Simulation summary

Within r²SCAN, tetragonal ZrSn3O8 (zirconium tin oxide) (I-42m, no. 121) (remark: doubtful: the cell and its end members may not have kept one structure) is found to have a ZrO2–SnO2 mixing energy (P42/nmc endmembers as reference) of -6.729 meV per atom.